CuMnCr2O6 (space group #1) by r²SCAN+U -> avg. Bader charge (Cu) 1.24 e, avg. Bader charge (Mn) 1.97 e, avg. Bader charge (Cr) 1.90 e, avg. Bader charge (O) -1.17 e
Zr2InAl2 (space group #127) by r2SCAN -> avg. Bader charge (Zr) 1.12 e, avg. Bader charge (In) -0.91 e
ScMn2Al4 (space group #139) by r2SCAN -> avg. Bader charge (Sc) 1.41 e, avg. Bader charge (Mn) -0.39 e, avg. Bader charge (Al) -0.16 e
CeVSb3 (space group #57) by r²SCAN+rVV10 -> avg. Bader charge (Ce) 1.46 e, avg. Bader charge (V) 0.83 e, avg. Bader charge (Sb) -0.76 e
Sr2AlPaO6 (space group P21/c) by r2SCAN -> avg. Bader charge (Sr) 1.62 e, avg. Bader charge (Al) 2.59 e, avg. Bader charge (Pa) 2.85 e, avg. Bader charge (O) -1.44 e
Tl2AcPu3O12 (space group C2/m) by r²SCAN+U -> avg. Bader charge (Tl) 0.85 e, avg. Bader charge (Ac) 2.36 e, avg. Bader charge (Pu) 2.73 e, avg. Bader charge (O) -1.02 e
Sr2CoSbO6 (space group #14) by r²SCAN+U -> avg. Bader charge (Sr) 1.63 e, avg. Bader charge (Co) 1.79 e, avg. Bader charge (Sb) 3.04 e, avg. Bader charge (O) -1.35 e
PbHClF2 (space group P21/m) by r2SCAN -> avg. Bader charge (Pb) 1.53 e, avg. Bader charge (H) 0.75 e, avg. Bader charge (Cl) -0.68 e, avg. Bader charge (F) -0.80 e
Ca6Si2O (space group #225) by r2SCAN -> avg. Bader charge (Ca) 1.28 e, avg. Bader charge (Si) -2.59 e, avg. Bader charge (O) -1.55 e
Pd4Zn3 (space group #148) by r2SCAN -> avg. Bader charge (Pd) -0.37 e, avg. Bader charge (Zn) 0.50 e
Co5ZnAl4 (space group #123) by r2SCAN -> avg. Bader charge (Co) -1.64 e, avg. Bader charge (Zn) 0.13 e, avg. Bader charge (Al) 2.01 e
α-cerium dicarbide by r2SCAN -> avg. Bader charge (Ce) 1.85 e, avg. Bader charge (C) -0.93 e
YPt3Al5 (space group #62) by r2SCAN -> avg. Bader charge (Y) 1.81 e, avg. Bader charge (Pt) -3.77 e, avg. Bader charge (Al) 1.90 e
titanite-type MnSi2O5 by r²SCAN+U -> avg. Bader charge (Mn) 1.58 e, avg. Bader charge (Si) 3.34 e, avg. Bader charge (O) -1.65 e
C12H17Cl2NO4 (space group P-1) by r²SCAN+rVV10 -> avg. Bader charge (C) 0.37 e, avg. Bader charge (H) 0.11 e, avg. Bader charge (O) -1.20 e, avg. Bader charge (N) -1.07 e, avg. Bader charge (Cl) -0.23 e
Sr2MgNi3Ge4 (space group #115) by r2SCAN -> avg. Bader charge (Sr) 1.35 e, avg. Bader charge (Mg) 1.53 e, avg. Bader charge (Ni) -0.44 e, avg. Bader charge (Ge) -0.72 e
rhombohedral Y2Fe17 (space group R-3m) by r2SCAN -> avg. Bader charge (Y) 1.66 e, avg. Bader charge (Fe) -0.20 e
HfWAl6 (space group #123) by r2SCAN -> avg. Bader charge (Hf) 0.60 e, avg. Bader charge (W) -3.32 e, avg. Bader charge (Al) 0.45 e
BaPb2GeCl8 (space group #10) by r²SCAN+rVV10 -> avg. Bader charge (Ba) 1.61 e, avg. Bader charge (Pb) 1.38 e, avg. Bader charge (Ge) 1.23 e, avg. Bader charge (Cl) -0.70 e
Y5BiTe4 (space group #71) by r²SCAN+rVV10 -> avg. Bader charge (Y) 1.64 e, avg. Bader charge (Bi) -1.80 e, avg. Bader charge (Te) -1.61 e
C13H11ClN2O7 (space group #2) by r²SCAN+rVV10 -> avg. Bader charge (C) 0.20 e, avg. Bader charge (H) 0.13 e, avg. Bader charge (O) -0.91 e, avg. Bader charge (N) -0.47 e, avg. Bader charge (Cl) 3.32 e
Zr4RuIr3 (space group #139) by r2SCAN -> avg. Bader charge (Zr) 1.69 e, avg. Bader charge (Ru) -1.16 e, avg. Bader charge (Ir) -1.87 e
NaLiSn2S4 (space group #42) by r2SCAN -> avg. Bader charge (Na) 0.86 e, avg. Bader charge (Li) 0.89 e, avg. Bader charge (Sn) 1.27 e, avg. Bader charge (S) -1.07 e
K2OsNCl5 (space group Pnma) by r2SCAN -> avg. Bader charge (K) 0.88 e, avg. Bader charge (Os) 1.71 e, avg. Bader charge (N) -0.50 e, avg. Bader charge (Cl) -0.60 e